DFT results

Calculations on a surface Mo atom (bonded to 10 Mo, and to F and S of the adsorbate; level with the adsorbate-free surface's top heavy atom; one of 3 alike) beside reacted SF6 (split into S (on Mo) and 6 × F (on Mo)) on bare Mo(110) (coverage 0.89 per nm²) with PBEsol ΔSCF on r2SCAN+rVV10 geometries (remark: its lab check passed, but had no case like this; other products may be lower) yield an EB(Mo 3d5/2) (EF = 0, calibrated to one experimental line) of 227.92 eV and a XPS chemical shift of Mo 3d5/2 from the substrate component of 0.03 eV.
Calculations on an O₂_i molecule in a-In-Ga-Zn-O at an In:Ga:Zn atomic ratio of 3:1:2 (void-adjacent site whose q = 0 configuration is triplet O₂ with neither O metal-bound) with HISS (remark: a learned potential made the glass; not checked against measurements, and a related check on crystals missed; one site in one model; includes a lasting rearrangement of the glass) yield a (0/2−) CTL below the CBM of 0.73 eV and a (−/2−) CTL below the CBM of 1.14 eV.
With r2SCAN, we obtain for a water molecule taken up intact or as two OH groups by an amorphous oxide of indium, gallium and zinc in the atomic ratio 3:2:1 (at a site beside a void where it rests at charge 0 as two hydroxyls, with O bonded to In at 2.11 Å, In at 2.14 Å, and O bonded to Zn at 1.99 Å, In at 2.06 Å, Fermi level at the conduction band minimum, against water vapour) (remark: a learned potential made the glass; not checked against measurements, and a related check on crystals missed; without dispersion; one site in one model) a ΔEf (charge 0) of -1.30 eV.
With harmonic transition-state theory on r2SCAN+rVV10//rev-vdW-DF2, we obtain for the CuF(a) → Cu(a) + F(a) dissociation step on the Cu(111) facet (remark: the same calculation in rev-vdW-DF2 missed its lab check on barriers) a log₁₀ of the forward rate constant kf (s⁻¹) at 200 °C of 11.1, a log₁₀ of the forward rate constant kf (s⁻¹) at 300 °C of 11.4, a log₁₀ of the forward rate constant kf (s⁻¹) at 400 °C of 11.6, a log10 of the reverse reaction rate per site in s⁻¹ at unit coverages and 300 °C of 11.3 and a log10 of the reactive sticking coefficient at 300 °C of 0.0.